Q: What does r2SCAN give for a neutral Co vacancy in Zr5CoPb3 in P63/mcm (Co-rich)?
A: The defect formation energy (no ionic relaxation) is 0.65 eV and the ΔM_net is -0.2 μB.